formula; symmetry; system; method; remark; result
bare GaN(10-10); -; "surface N atom (bonded to 3 Ga, and to Si of the adsorbate; 0.1 Å above the adsorbate-free surface's top heavy atom) beside reacted SiH(NMe2)3 (split into C4H13N2Si (on Ga and N) and C2H6N (on Ga)), coverage 1.01 per nm²"; r²SCAN ΔSCF on r²SCAN+rVV10 geometries; "its lab check passed, but had no case like this; other products may be lower"; "binding energy Eb of the nitrogen 1s level with respect to the vacuum level of the surface without adsorbates (calibrated to one measured line) 402.32 eV; EB(N 1s) − EB(substrate N 1s) 0.53 eV; ΔBE_initial(N 1s) vs. substrate peak 0.23 eV; final-state relaxation term in BE(N 1s) − BE(substrate N 1s) 0.30 eV"
vapor-phase ligand metathesis of AlH(CH3)2 with GeH4 giving AlH2(CH3) and GeH3CH3; -; -; transition-state theory with Eckart tunneling on ωB97M-V//ωB97X-D3(BJ); not checked against measurements; "log10 of the bimolecular rate constant in cm³/(molecule·s) at 100 °C (high-pressure limit) -30.5; log10 of the bimolecular rate constant in cm³/(molecule·s) at 200 °C (high-pressure limit) -26.9; log10 of the bimolecular rate constant in cm³/(molecule·s) at 300 °C (high-pressure limit) -24.6; log10 of the bimolecular rate constant in cm³/(molecule·s) at 400 °C (high-pressure limit) -22.9"
a-InGaZnO (In:Ga:Zn = 1:4:1); -; "O vacancy with one H 2.2 Å away (charge 0; as H on metal; the missing O was bonded to 3 Ga; the metals nearest to the vacant site are Ga at 1.6 Å, Ga at 1.7 Å, Ga at 2.4 Å, Ga at 3.7 Å and Ga at 3.7 Å)"; HSE06; "not checked against measurements; a learned potential made the glass"; energy relative to the average of the states with one more and one fewer electron (positive means this form is never stable) 1.45 eV
ordered inverse spinel zinc orthostannate; #91; point defect W_{Sn}; r2SCAN; -; "nearest-neighbor W-O distance (charge state +2) 1.84 Å; displacement of W from the lattice site in charge state +2 0.08 Å; nearest-neighbor W-O distance (charge state +1) 1.85 Å; displacement of W from the lattice site in charge state +1 0.07 Å"
the gas-phase abstraction SiH(CH3)3 + CH3 → Si(CH3)3 + CH4; -; -; ωB97M-V//ωB97X-D3(BJ); -; "Eckart tunnelling factor κ at 100 °C for the highest TS 2.6; Eckart tunnelling factor κ at 200 °C for the highest TS 1.8; Eckart tunnelling factor κ at 300 °C for the highest TS 1.5; Eckart tunnelling factor κ at 400 °C for the highest TS 1.3"
zinc-blende AlP; F-43m; Pb on Al's site, with the pure elements as reservoirs; HSE06; not checked against measurements; "defect formation enthalpy with the Fermi energy at midgap 2.23 eV; defect charge state q (EF at midgap) 1 e; formation energy in the +1 charge state with the Fermi level at the valence band maximum 1.09 eV; formation energy in the 0 charge state with the Fermi level at the valence band maximum 3.05 eV"
an extra Ar atom in amorphous Ta36Si14N50; -; in one cell, at the most stable site, with nearby atoms N 2.55, N 2.57, N 2.80, N 2.81, Si 2.82, N 2.85, Si 2.89, Ta 3.05, Ta 3.14, Ta 3.25, Ta 3.41, Ta 3.55, Ta 3.74, Ta 3.88 Å away, without zero-point energy; PBEsol on rescaled r²SCAN geometries; "not checked against measurements; a learned potential made the glass"; solution energy at the most stable site per atom, relative to Ar gas 2.87 eV
In2O3 in the amorphous phase; -; "In atom (with a share of the trapped electrons; neighbours O at 2.10, 2.18 and 2.26 Å; nearest metal In at 2.85 Å; 2.63 Å from the defect) at interstitial H (charge -1; as a hydroxyl; nearest metals In at 2.6 Å, In at 2.7 Å, In at 2.8 Å, In at 3.5 Å and In at 3.6 Å)"; r2SCAN; "a learned potential made the glass; the structure isn't a minimum in HSE06; it may ionize in a larger cell; metals trap two of the electrons, and in HSE06 such forms are almost never as stable as charge +1; includes a lasting rearrangement of the glass"; s-electron gain inside the atomic sphere vs. the same atom with no defect 0.19